Calculated properties

Task: estimate the DFT (r2SCAN) result for ordered Ba0.5Sr1.5ScTaO6 (#201).
Answer: magnetization M 0.00 μ_B/atom

Q: What does AMSET without the carriers' screening of phonons (r2SCAN's bands fitted to HSE06's, with spin-orbit coupling) give for AgHg2AlTe4 (#121) (temperature: 300, bands: hse06, carriers: holes, doping: 19)?
A: The AMSET-predicted Seebeck coefficient α at n_h = 10¹⁹ cm⁻³ and T = 300 K is 288 uV/K, the AMSET-calculated p-type power factor maximized over carrier concentration at 300 K is 7.0 μW/(cm K²), the peak thermoelectric power factor (PF) for holes along the most favorable axis calculated with AMSET at 300 K is 7.1 μW/(cm K²), the AMSET peak σS² along the most favorable axis divided by σS² along the least favorable axis at equal p-type doping and 300 K is 1.0 and the peak p-type ZT at 300 K with an assumed lattice thermal conductivity is 0.18.

Task: estimate the DFT (r2SCAN) result for Mn3Te (#59).
Answer: maximum on-site magnetic moment 3.83 Bohr magnetons, μ_0M_s 0.49 T, abs(P(E_F)) 34 % and energy of the lowest non-ferromagnetic order relative to the ferromagnetic state -223 meV per magnetic atom

Q: What does hybrid DFT (HSE06) give for BaCdTi2O6 (Fm-3m)?
A: The magnetization M is 0.00 μ_B/atom.

Task: estimate the r2SCAN+rVV10 result for Sc5As4Se (#87).
Answer: E_f -1.70 eV/atom

Q: What does r2SCAN+rVV10 give for the (10-14) CsLaTe2 surface (#166)?
A: The γ_surf is 0.35 J m⁻².

Task: estimate the r2SCAN+rVV10 result for the (4 1 1) Ag3Sn2Ge3P6 surface (#217) (remark: perhaps lowered by a distortion).
Answer: γ_surf 1.10 J m⁻²

Task: estimate the r2SCAN0 result for Lu2ZrO5 (#63).
Answer: calculated smallest direct gap 6.94 eV, density 7.29 g/cm³ and formation energy ΔE_cp relative to the most competing phases 40 meV atom⁻¹

Task: estimate the DFT (r2SCAN) result for ordered Ba0.5Ca0.5Au2 (#191).
Answer: cell volume per atom 25.4 Å³/atom

Q: What does r2SCAN+U give for the (21-30) CuAmO2 surface (#194)?
A: The γ_surf is 0.77 J m⁻².

Task: estimate the r2SCAN+rVV10 result for ScSnS3 (R3).
Answer: cell volume per atom 22.5 Å³/atom

Q: What does r2SCAN+rVV10 give for the (2 1 0) Cs4SiTe4 surface (#218)?
A: The γ_surf is 0.26 J m⁻².

Task: estimate the r2SCAN's bands fitted to HSE06's (with spin-orbit coupling) result for Na2AgBi (#63) (temperature: 600, bands: hse06, carriers: electrons, doping: 19).
Answer: bandgap of the input band structure (HSE06 with SOC) 0.61 eV

Q: What does r2SCAN+U give for Ni2TaBO6 (#62)?
A: The density is 6.87 g/cm³ and the formation energy ΔE_cp relative to the most competing phases is -2 meV atom⁻¹.

Q: What does hybrid DFT (HSE06) give for Cs2HgSnTe4 (#121)?
A: The calculated smallest direct gap is 1.89 eV.

Task: estimate the hybrid DFT (HSE06) result for GaSiPN4 (Cc).
Answer: calculated band gap 5.61 eV